According to harmonic transition-state theory on rev-vdW-DF2, the dissociation step *CH₂C(O)CHCC → *CCCHCO + *CH₂ on the (0001) facet of Co (remark: this method missed its lab check on barriers) has a log10(kf/s⁻¹) at 200 °C of 7.2, a log10(kf/s⁻¹) at 300 °C of 8.3, a log10(kf/s⁻¹) at 400 °C of 9.0 and a 300 °C reverse rate constant per site at unit coverages, log10(k/s⁻¹) of 9.8.
At the harmonic transition-state theory on optB88-vdW//rev-vdW-DF2 level, the reaction CH3* → CH2* + H* on Al-terminated Al3Ti(110) (remark: the same calculation in rev-vdW-DF2 missed its lab check on barriers) shows a log10(kf/s⁻¹) at 200 °C of 2.2, a log10(kf/s⁻¹) at 300 °C of 3.9, a log10(kf/s⁻¹) at 400 °C of 5.1 and a 300 °C reverse rate constant per site at unit coverages, log10(k/s⁻¹) of 5.6.
At the harmonic transition-state theory on RPBE//rev-vdW-DF2 level, the reaction Al(N(CH3)2)I* → AlI* + N(CH3)2* on Al-terminated θ-CuAl2(001) shows a log10(kf/s⁻¹) at 200 °C of 3.8, a log10(kf/s⁻¹) at 300 °C of 5.6, a log10(kf/s⁻¹) at 400 °C of 6.8 and a 300 °C reverse rate constant per site at unit coverages, log10(k/s⁻¹) of 10.0.
According to harmonic transition-state theory on RPBE//rev-vdW-DF2, the reaction Mo(cyclo[C(CHCH3)CHCHCHCHCH])(PhEt)* → Mo(PhEt)* + cyclo[C(CHCH3)CHCHCHCHCH]* on Mo(111) (PhEt: ethylbenzene) (remark: the barrier may be too low, as DFT didn't follow the whole path) has a log10(kf/s⁻¹) at 200 °C of 8.2, a log10(kf/s⁻¹) at 300 °C of 9.0, a log10(kf/s⁻¹) at 400 °C of 9.6 and a 300 °C reverse rate constant per site at unit coverages, log10(k/s⁻¹) of 2.2.
According to harmonic transition-state theory on r²SCAN+rVV10//rev-vdW-DF2, CH₂NH* → CH₂* + NH* on Si-terminated TaSi₂(10-12) (remark: the same calculation in rev-vdW-DF2 missed its lab check on barriers; the surface itself rearranges) has a log10(kf/s⁻¹) at 200 °C of 3.0, a log10(kf/s⁻¹) at 300 °C of 4.9, a log10(kf/s⁻¹) at 400 °C of 6.2, a 300 °C reverse rate constant per site at unit coverages, log10(k/s⁻¹) of -5.1 and a log10 of the reactive uptake coefficient per gas-surface collision at T = 300 °C of 0.0.
According to harmonic transition-state theory on r²SCAN+rVV10//rev-vdW-DF2, the dissociation step *CH₃N(CH)NH₂ → *CH₃NCH + *NH₂ on the (0001) facet of Ru (remark: the same calculation in rev-vdW-DF2 missed its lab check on barriers) has a log10(kf/s⁻¹) at 200 °C of 10.7, a log10(kf/s⁻¹) at 300 °C of 11.2, a log10(kf/s⁻¹) at 400 °C of 11.6 and a 300 °C reverse rate constant per site at unit coverages, log10(k/s⁻¹) of -5.5.
According to harmonic transition-state theory on r²SCAN+rVV10//rev-vdW-DF2, the reaction cyclo[CH(SiCl2)CHCHCHCH]* → cyclo[CH(SiCl)CHCHCHCH]* + Cl* on Si-terminated Mo3Si(110) (remark: the same calculation in rev-vdW-DF2 missed its lab check on barriers) has a log10(kf/s⁻¹) at 200 °C of 6.4, a log10(kf/s⁻¹) at 300 °C of 7.5, a log10(kf/s⁻¹) at 400 °C of 8.3 and a 300 °C reverse rate constant per site at unit coverages, log10(k/s⁻¹) of 10.3.
At the harmonic transition-state theory on optB88-vdW//rev-vdW-DF2 level, RhCl(PF₃)₂* dissociation to Rh(PF₃)₂* + Cl* on Cl/Rh(111) with an initial coverage of 6.4 Cl atoms/nm² (lateral cell area: 1.57 nm²) (remark: the same calculation in rev-vdW-DF2 missed its lab check on clean surfaces' barriers; may be too fast, as any rise to the separated fragments isn't counted) shows a log10(kf/s⁻¹) at 200 °C of 8.2, a log10(kf/s⁻¹) at 300 °C of 9.1 and a log10(kf/s⁻¹) at 400 °C of 9.7.
According to harmonic transition-state theory on RPBE//rev-vdW-DF2, the reaction SiCH3* + H* → CH4* + Si* on Si-terminated MnP-type RhSi(011) (axes b < a < c) has a 200 °C forward rate constant per site at unit coverages, log10(k/s⁻¹) of -7.4, a 300 °C forward rate constant per site at unit coverages, log10(k/s⁻¹) of -3.9, a 400 °C forward rate constant per site at unit coverages, log10(k/s⁻¹) of -1.4 and a 300 °C reverse rate constant per site at unit coverages, log10(k/s⁻¹) of -5.3.
According to harmonic transition-state theory on rev-vdW-DF2, the reaction Mo(N(CH3)2)4* → Mo(N(CH3)2)3* + N(CH3)2* on Mo/N-terminated β-Mo2N(001) (remark: this method missed its lab check on barriers) has a log10(kf/s⁻¹) at 200 °C of 11.6, a log10(kf/s⁻¹) at 300 °C of 11.8, a log10(kf/s⁻¹) at 400 °C of 12.0, a 300 °C reverse rate constant per site at unit coverages, log10(k/s⁻¹) of -2.1 and a log10 of the reactive uptake coefficient per gas-surface collision at T = 300 °C of 0.0.
At the harmonic transition-state theory on optB88-vdW//rev-vdW-DF2 level, the reaction Ta(N(CH3)2)2(NH3)* → Ta(HN(CH3)2)(N(CH3)2)(NH2)* on N-terminated ε-TaN(10-11) (remark: the same calculation in rev-vdW-DF2 missed its lab check on barriers) shows a log10(kf/s⁻¹) at 200 °C of 1.2, a log10(kf/s⁻¹) at 300 °C of 3.4, a log10(kf/s⁻¹) at 400 °C of 4.9 and a log10 of the reverse rate coefficient in s⁻¹ at 300 °C of 2.9.
At the harmonic transition-state theory on optB88-vdW//rev-vdW-DF2 level, the dissociation of adsorbed Si₂H₆ into adsorbed SiH₃SiH₂ and H on the Co/Si-terminated CoSi(100) surface (remark: the same calculation in rev-vdW-DF2 missed its lab check on barriers; the barrier may be too low, as DFT didn't follow the whole path; it probably has a faster way to split) shows a log10(kf/s⁻¹) at 200 °C of 11.0, a log10(kf/s⁻¹) at 300 °C of 11.3, a log10(kf/s⁻¹) at 400 °C of 11.6, a 300 °C reverse rate constant per site at unit coverages, log10(k/s⁻¹) of 8.4 and a log10 of the reactive uptake coefficient per gas-surface collision at T = 300 °C of 0.0.
According to harmonic transition-state theory on rev-vdW-DF2, CH₃NH* decomposition to CH₃* + NH* on an Si-terminated IrSi(011) slab with axes labelled so that b < a < c (remark: this method missed its lab check on barriers) has a log10(kf/s⁻¹) at 200 °C of -14.7, a log10(kf/s⁻¹) at 300 °C of -9.8, a log10(kf/s⁻¹) at 400 °C of -6.4 and a 300 °C reverse rate constant per site at unit coverages, log10(k/s⁻¹) of -7.1.
At the harmonic transition-state theory on optB88-vdW//rev-vdW-DF2 level, the reaction CH2CCH2* + O* → CH2CCH* + OH* on Ir(211) (remark: the same calculation in rev-vdW-DF2 missed its lab check on barriers) shows a 200 °C forward rate constant per site at unit coverages, log10(k/s⁻¹) of -3.9, a 300 °C forward rate constant per site at unit coverages, log10(k/s⁻¹) of -0.8, a 400 °C forward rate constant per site at unit coverages, log10(k/s⁻¹) of 1.4 and a 300 °C reverse rate constant per site at unit coverages, log10(k/s⁻¹) of -1.4.
According to harmonic transition-state theory on r²SCAN+rVV10//rev-vdW-DF2, the dissociation of adsorbed NCH₂CHN into adsorbed CH₂CHN and N on the Al/Ni-terminated NiAl(110) surface (remark: the same calculation in rev-vdW-DF2 missed its lab check on barriers) has a log10(kf/s⁻¹) at 200 °C of -1.4, a log10(kf/s⁻¹) at 300 °C of 1.2, a log10(kf/s⁻¹) at 400 °C of 3.1 and a 300 °C reverse rate constant per site at unit coverages, log10(k/s⁻¹) of 1.1.
According to harmonic transition-state theory on r²SCAN+rVV10//rev-vdW-DF2, COOH* → CO* + OH* on Si-terminated CoSi₂(111) (remark: the same calculation in rev-vdW-DF2 missed its lab check on barriers) has a log10(kf/s⁻¹) at 200 °C of 4.6, a log10(kf/s⁻¹) at 300 °C of 6.1, a log10(kf/s⁻¹) at 400 °C of 7.2 and a 300 °C reverse rate constant per site at unit coverages, log10(k/s⁻¹) of -3.3.
According to harmonic transition-state theory on optB88-vdW//rev-vdW-DF2, the elementary step HCO* → CH* + O* on Si-terminated MoSi₂(10-11) (hexagonal phase) (remark: the same calculation in rev-vdW-DF2 missed its lab check on barriers) has a log10(kf/s⁻¹) at 200 °C of 8.9, a log10(kf/s⁻¹) at 300 °C of 9.6, a log10(kf/s⁻¹) at 400 °C of 10.2 and a 300 °C reverse rate constant per site at unit coverages, log10(k/s⁻¹) of 0.8.
According to harmonic transition-state theory on RPBE//rev-vdW-DF2, the reaction (Cp)* → CHCHCHCHCH* on Si-terminated PtSi(011) (axes b < a < c) has a log10(kf/s⁻¹) at 200 °C of -3.4, a log10(kf/s⁻¹) at 300 °C of -0.3, a log10(kf/s⁻¹) at 400 °C of 1.8 and a log10 of the reverse rate coefficient in s⁻¹ at 300 °C of 0.7.
According to harmonic transition-state theory on r²SCAN+rVV10//rev-vdW-DF2, the reaction Al(C2H5)3* + RuF5* → Al(C2H5)3F* + RuF4* on Al-terminated RuAl(100) (remark: the same calculation in rev-vdW-DF2 missed its lab check on barriers; a lower minimum lies just before the saddle; only an estimate, as no saddle converged; further bonds break past the saddle) has a 200 °C forward rate constant per site at unit coverages, log10(k/s⁻¹) of 10.3, a 300 °C forward rate constant per site at unit coverages, log10(k/s⁻¹) of 10.8 and a 400 °C forward rate constant per site at unit coverages, log10(k/s⁻¹) of 11.2.
According to harmonic transition-state theory on optB88-vdW//rev-vdW-DF2, the reaction chd* → cyclo[CH2CHCHCHCHCH]* + H* on Si-terminated C54-TiSi2(111) (chd: 1,3-cyclohexadiene) (remark: the same calculation in rev-vdW-DF2 missed its lab check on barriers) has a log10(kf/s⁻¹) at 200 °C of 6.7, a log10(kf/s⁻¹) at 300 °C of 8.0, a log10(kf/s⁻¹) at 400 °C of 8.9, a 300 °C reverse rate constant per site at unit coverages, log10(k/s⁻¹) of 7.7 and a log10 of the reactive uptake coefficient per gas-surface collision at T = 300 °C of -3.2.
At the harmonic transition-state theory on r²SCAN+rVV10//rev-vdW-DF2 level, the reaction AlH(CH3)* → AlH* + CH3* on Al/Ir-terminated IrAl(110) (remark: the same calculation in rev-vdW-DF2 missed its lab check on barriers; a bond is so stretched that an adsorbate may be little more than its pieces; the barrier may be far too high, as the path may not begin at the reactant's lowest pose; an earlier saddle may be higher) shows a log10(kf/s⁻¹) at 200 °C of -4.1, a log10(kf/s⁻¹) at 300 °C of -1.4 and a log10(kf/s⁻¹) at 400 °C of 0.5.
At the harmonic transition-state theory on r²SCAN+rVV10//rev-vdW-DF2 level, *CH₃CH(C)NCHC + *O → *CH₃C(C)NCHC + *OH on Ni(111) (remark: the same calculation in rev-vdW-DF2 missed its lab check on barriers) shows a 200 °C forward rate constant per site at unit coverages, log10(k/s⁻¹) of 6.2, a 300 °C forward rate constant per site at unit coverages, log10(k/s⁻¹) of 7.4, a 400 °C forward rate constant per site at unit coverages, log10(k/s⁻¹) of 8.3 and a 300 °C reverse rate constant per site at unit coverages, log10(k/s⁻¹) of 1.5.
According to harmonic transition-state theory on RPBE//rev-vdW-DF2, the reaction NiCp(NO)* → Ni(cyclo[CCHCHCHCH])(NO)* + H* on Ni-terminated δ-Ni2Si(100) (axes b < a < c) has a log10(kf/s⁻¹) at 200 °C of 2.5, a log10(kf/s⁻¹) at 300 °C of 4.4, a log10(kf/s⁻¹) at 400 °C of 5.8, a 300 °C reverse rate constant per site at unit coverages, log10(k/s⁻¹) of 9.7 and a log10 of the reactive uptake coefficient per gas-surface collision at T = 300 °C of -1.6.
According to harmonic transition-state theory on RPBE//rev-vdW-DF2, the reaction AlHF2* → AlHF* + F* on Al/Rh-terminated RhAl(110) has a log10(kf/s⁻¹) at 200 °C of 1.8, a log10(kf/s⁻¹) at 300 °C of 3.8, a log10(kf/s⁻¹) at 400 °C of 5.2 and a log10 of the reactive uptake coefficient per gas-surface collision at T = 300 °C of 0.0.
At the harmonic transition-state theory on RPBE//rev-vdW-DF2 level, the surface step RuH(PF₃)(ads) → RuH(ads) + PF₃(ads) on CsCl-structured RuSi(110) with mixed Ru/Si termination shows a log10(kf/s⁻¹) at 200 °C of -0.2, a log10(kf/s⁻¹) at 300 °C of 2.0, a log10(kf/s⁻¹) at 400 °C of 3.6 and a 300 °C reverse rate constant per site at unit coverages, log10(k/s⁻¹) of 5.5.
According to harmonic transition-state theory on RPBE//rev-vdW-DF2, the reaction cyclo[CH(SiI2)CHCHCHCH]* → cyclo[CH(SiI)CHCHCHCH]* + I* on Si-terminated TiSi(210) (axes b < c < a) has a log10(kf/s⁻¹) at 200 °C of 12.1, a log10(kf/s⁻¹) at 300 °C of 12.1, a log10(kf/s⁻¹) at 400 °C of 12.2 and a 300 °C reverse rate constant per site at unit coverages, log10(k/s⁻¹) of 8.3.
At the harmonic transition-state theory on r²SCAN+rVV10//rev-vdW-DF2 level, the reaction CCC* → C2* + C* on Si-terminated tetragonal WSi2(112) (remark: the same calculation in rev-vdW-DF2 missed its lab check on barriers; the surface itself rearranges) shows a log10(kf/s⁻¹) at 200 °C of -8.6, a log10(kf/s⁻¹) at 300 °C of -4.8, a log10(kf/s⁻¹) at 400 °C of -2.1 and a 300 °C reverse rate constant per site at unit coverages, log10(k/s⁻¹) of 4.6.